{"compound": "clean TiN(100)", "system": "ordered monolayer of the alcohol C8H18O (R-OH → RO* + ½ H2, R = octyl)", "method": "optB88-vdW on rev-vdW-DF2 geometries", "remark": "not checked against measurements; a small difference, which magnifies errors", "incremental reaction energy per added molecule (3.20 → 3.74 nm⁻², negative if exothermic) [eV]": -2.9, "incremental reaction energy per added molecule (3.74 → 4.48 nm⁻², negative if exothermic) [eV]": -2.2}
{"compound": "bare Rh(111) surface", "system": "band of the antisymmetric C-H stretch of CH3 bonded to C (mixed with the symmetric C-H stretch of CH2 bonded to C and Rh; the 2nd highest in wavenumber of 3 such; one mode per cell) at the reacting site after the step ZnEt2 → ZnEt* + Et*, cell covering 1.0 square nanometres", "method": "r²SCAN+rVV10", "remark": "the product may have lower forms", "mean bond length ⟨r⟩ of the stretching bonds [Å]": 1.101, "Cartesian harmonic force constant k coupling the two atoms along their bond [eV/Å²]": 27.8, "contribution of the assigned motion to the band [%]": 62}
{"compound": "post-reaction complex of the gas-phase protolysis Hf(CH3O)4 + HI → Hf(CH3O)3I + CH3OH", "system": "multiplicity = 1", "method": "PBE0-D3(BJ)//ωB97X-D3(BJ)", "remark": "not checked against measurements", "enthalpy at 298 K with respect to the infinitely separated reactants [kJ/mol]": -89.1}
{"compound": "bare Cu(110) surface", "system": "band of the symmetric C-H stretch of CH3 bonded to N (2 modes per cell) at the reacting site after the step SiMe3(NMe2) → SiMe3* + NMe2*, cell covering 1.1 square nanometres", "method": "DFT (PBEsol)", "remark": "the product may have lower forms", "mean bond length ⟨r⟩ of the stretching bonds [Å]": 1.110}
{"compound": "4H-SiC", "system": "Cl–P complex (Cl(C)–P(Si)), global-minimum configuration found for each charge state", "method": "HSE06 hybrid DFT", "remark": "its two charges lie on unlike sites or axes; a charge isn't stable at this strain; not checked against measurements", "(+2/+1) charge transition level above the VBM at +2% biaxial strain in the (001) plane [eV]": 2.327}
{"compound": "Ni3Si", "space_group": "Pm-3m", "system": "dissolved Ti, rich limits set by the pure elements or spontaneous vacancies, ignoring other compounds", "method": "r2SCAN meta-GGA", "remark": "this method missed its lab check; this route is in doubt", "Q (V_Ni mechanism, equilibrium, Ni-rich, from the most stable site) [eV]": 4.05, "activation energy for Ni-vacancy-mediated diffusion at equilibrium under Si-rich conditions, referenced to the most stable site [eV]": 1.96}
{"compound": "NH3-mediated W–O bond hydrolysis in WO2(OH)–OWO2OH (WO3 cluster model) in water", "system": "3 additional explicit water molecules, 1 M etchant, hydrolysis", "method": "ωB97M-V/C-PCM//B3LYP-D4", "remark": "this method missed its lab check; the vibrations don't confirm a saddle; the metal has fewer neighbors than in many solids, so may react far more easily than its film; the metal may hold too few waters; ωB97M-V's barriers on metals are below measured ones; forms with a further bridge, which can be much lower, were left out", "Δ‡G at 25 °C (greatest increase from the reactants or any preceding local minimum) [kJ/mol]": 41.3, "log10 of the per-bond transition state theory rate in s⁻¹ at 25 °C in 1 M etchant": 5.6}
{"compound": "NbAl3", "space_group": "I4/mmm", "system": "Mg on Nb's site, rich limits set by the pure elements or spontaneous vacancies, ignoring other compounds", "method": "optB86b-vdW on r²SCAN geometries", "remark": "not checked against measurements", "solution energy of Mg under Nb-rich conditions, relative to bulk Mg [eV]": 2.56, "solution energy of Mg under Al-rich conditions, relative to bulk Mg [eV]": 0.88}
{"compound": "interstitial F atom at the Σ11 (113)[1-10] symmetric tilt boundary of fluorite-structured NiSi2", "system": "A = 0.72 nm² per solute", "method": "DFT (PBEsol)", "remark": "not checked against measurements; the cut leaves faces that lie above the crystal's plain ones", "Rice-Wang ΔW_sep per solute, no solute migration to a better surface site after cleavage (< 0 embrittling) [eV]": -0.96}
{"compound": "amorphous multicomponent oxide with In, Ga and Zn cations in a mole ratio of 1:1:2", "system": "O atom (bonded to 1 Ga and 2 Zn; 3.68 Å from the defect) at an O vacancy with one H 3.1 Å away (charge -1; as H on metal; the missing O was bonded to 2 Ga and 1 Zn; the metals nearest to the vacant site are In at 1.8 Å, Zn at 2.1 Å, Ga at 2.7 Å, In at 3.0 Å and Ga at 3.1 Å)", "method": "LAK on r²SCAN geometries", "remark": "such values missed their lab check; a learned potential made the glass; it may ionize in a larger cell; metals trap two of the electrons, and in HSE06 such forms are almost never as stable as charge +1", "¹⁷O NMR quadrupolar coupling parameter C_Q [MHz]": 5.51}
{"compound": "beta-Ga2O3", "system": "Be–Cl complex (Be(Ga)–Cl(O)), global-minimum configuration found for each charge state", "method": "HSE06 hybrid DFT", "remark": "not checked against measurements", "trap level E_t − E_v (+/0) [eV]": 0.58, "pressure coefficient of the (+1/0) transition level relative to the valence band maximum [meV/GPa]": -15, "pressure coefficient of E_C − ε(+1/0) [meV/GPa]": 61}
{"compound": "amorphous In-Ga-Zn oxide (In:Ga:Zn = 5:1:6)", "system": "O atom (bonded to 3 In and 1 Zn at 2.03 to 2.20 Å), defect-free, quenched sample 5", "method": "r²SCAN with semicore states", "remark": "such values missed their lab check; a learned potential made the glass", "¹⁷O NMR quadrupolar coupling parameter C_Q [MHz]": 1.79}
{"compound": "AlCl2/Ni2Al3(10-11) (Al-terminated)", "method": "RPBE//rev-vdW-DF2", "remark": "the same calculation in rev-vdW-DF2 missed its lab check", "formation energy w.r.t. Al(s) + HCl(g) + H2(g) [eV]": -2.93}
{"compound": "ZnInGaO4", "space_group": "R3m", "system": "B on Zn's site, ordered model, charge +1, no free-carrier scattering, 1e20 defects/cm³", "method": "PBEsol (partly with r²SCAN force constants) + T-matrix and Boltzmann transport", "remark": "the same calculation in r2SCAN missed its lab check on dopants that give free carriers; the real, disordered material conducts heat much less well", "average defect scattering rate of 1.5 THz phonons from mass contrast alone [ns⁻¹]": 0.35}
{"compound": "amorphous indium-zinc oxide (1:5 In:Zn)", "system": "In atom (bonded to 4 O; 3.31 Å from the defect) at an O vacancy (charge +2; the missing O was bonded to 2 In and 2 Zn; nearest metals In at 2.2 Å, Zn at 2.2 Å, In at 2.4 Å, Zn at 2.5 Å and Zn at 3.2 Å)", "method": "HSE06 on r²SCAN geometries", "remark": "such values missed their lab check, which had only other elements; a learned potential made the glass; the structure isn't a minimum in HSE06; the sign means little, as η is near 1", "quadrupole coupling constant C_Q of ¹¹⁵In [MHz]": 180}
{"compound": "one oxygen atom introduced into the amorphous Cu50Zr50 structure", "system": "in one cell, at the highest saddle of the easiest endless path, with nearby atoms Zr 2.11, Zr 2.13, Cu 2.17, Zr 2.28, Zr 2.38 Å away, without zero-point energy", "method": "r2SCAN meta-GGA", "remark": "not checked against measurements; for H in metallic glasses such barriers are mostly above the measured ones; a learned potential made the glass", "activation energy for permeation per atom relative to triplet O2 gas [eV]": -4.13, "diffusivity activation energy (E_a) [eV]": 1.75}